Simulation summary

compound & space group & method & result \\
\hline
NbON & #109 & r2SCAN+rVV10 & lowest optical vibration at Γ 92 cm⁻¹; highest vibration at Γ, with the longitudinal shift 856 cm⁻¹; mean frequency of the polar vibrations 145 cm⁻¹ \\
Rb₂PtP₂ & #63 & r2SCAN+rVV10 & lowest optical vibration at Γ 40 cm⁻¹; highest vibration at Γ, with the longitudinal shift 505 cm⁻¹ \\
BiThO₃(IO₃) & #29 & r2SCAN+D4 & lowest optical vibration at Γ 40 cm⁻¹; highest vibration at Γ, with the longitudinal shift 782 cm⁻¹; least principal static permittivity 18.45 \\
NaAsF₆ & #148 & r2SCAN+rVV10 & lowest optical vibration at Γ 102 cm⁻¹; highest vibration at Γ, with the longitudinal shift 751 cm⁻¹ \\
Hg(IO₃)₂ & #14 & r2SCAN+rVV10 & lowest optical vibration at Γ 30 cm⁻¹; highest vibration at Γ, with the longitudinal shift 815 cm⁻¹; least principal static permittivity 10.33 \\
TlAlTe₂ & #140 & r2SCAN+rVV10 & lowest optical vibration at Γ 23 cm⁻¹; highest vibration at Γ, with the longitudinal shift 342 cm⁻¹ \\
LaBiO₂Te & #63 & r2SCAN+rVV10 & lowest optical vibration at Γ 65 cm⁻¹; highest vibration at Γ, with the longitudinal shift 504 cm⁻¹; mean frequency of the polar vibrations 90 cm⁻¹ \\
RbIBrCl & Cm & r2SCAN+rVV10 & lowest optical vibration at Γ 55 cm⁻¹; highest vibration at Γ, with the longitudinal shift 257 cm⁻¹ \\
LaAu₂In₂ & #139 & DFT (PBEsol) & lowest optical vibration at Γ 42 cm⁻¹; highest vibration at Γ, without the longitudinal shift 157 cm⁻¹; frequency of La in step with its own copies 71 cm⁻¹ \\
Rb₂B₂Se₇ & #15 & r2SCAN+rVV10 & lowest optical vibration at Γ 28 cm⁻¹; highest vibration at Γ, with the longitudinal shift 663 cm⁻¹ \\
Na₃SbO₄ & #13 & r2SCAN+rVV10 & lowest optical vibration at Γ 95 cm⁻¹; highest vibration at Γ, with the longitudinal shift 687 cm⁻¹ \\
LiF & #109 & r2SCAN+rVV10 & lowest optical vibration at Γ 61 cm⁻¹; highest vibration at Γ, with the longitudinal shift 775 cm⁻¹ \\
KLi₂AlF₆ & #44 & r2SCAN+rVV10 & lowest optical vibration at Γ 55 cm⁻¹; highest vibration at Γ, with the longitudinal shift 754 cm⁻¹ \\
CsAuSe & #63 & r2SCAN+rVV10 & lowest optical vibration at Γ 14 cm⁻¹; highest vibration at Γ, with the longitudinal shift 240 cm⁻¹ \\
tetragonal BiOBr & #129 & r2SCAN+rVV10 & lowest optical vibration at Γ 62 cm⁻¹; highest vibration at Γ, with the longitudinal shift 526 cm⁻¹; least principal static permittivity 9.00 \\
SrCaIBr₃ & #4 & r2SCAN+rVV10 & lowest optical vibration at Γ 33 cm⁻¹; highest vibration at Γ, with the longitudinal shift 228 cm⁻¹; mean frequency of the polar vibrations 70 cm⁻¹ \\